With PBEsol, we obtain for Ge2TiNbO6 (R3, #146) (remark: doubtful: it includes the strain energy of another functional's geometry) a formation energy per atom of -2.1 eV per atom.
Calculations on LiBaAlSb2 (I-4m2) with LAK (remark: doubtful: it includes the strain energy of another functional's geometry) yield a formation energy per atom of -0.7 eV per atom.
With BEEF-vdW, we obtain for LaGaOSe2 (Pbcm) a formation energy per atom of -1.8 eV per atom.
With HSE06, we obtain for ordered Al0.25In0.75Se (Pm-3m, #221) a formation energy per atom of -0.4 eV per atom.
With LDA, we obtain for Na2SrBiF (P4/mmm) a formation energy per atom of -1.6 eV per atom.
Calculations on ordered ZnSe0.75Te0.25 (R3m, #160) with r2SCAN+SOC (remark: doubtful: it includes the strain energy of another functional's geometry) yield a formation energy per atom of -0.7 eV per atom.
Calculations on KSrHgBi (F-43m) with WC yield a formation energy per atom of -0.6 eV per atom.
With PET-OMAD-S (machine-learned potential), we obtain for Mo5Ta3 (C2, #5) a formation energy per atom of -0.1 eV per atom.
With optB88-vdW, we obtain for Sn3TaS5Te3 (Pm, #6) a formation energy per atom of -0.5 eV per atom.
Calculations on BeCd3Te4 (Amm2) with LDA yield a formation energy per atom of -0.3 eV per atom.
Calculations on Al4InRhY (P4/mmm, #123) with MS-B86bl yield a formation energy per atom of -0.6 eV per atom.
Calculations on ordered Ga1.5In0.5S3 (R3, #146) with PBEsol yield a formation energy per atom of -0.6 eV per atom.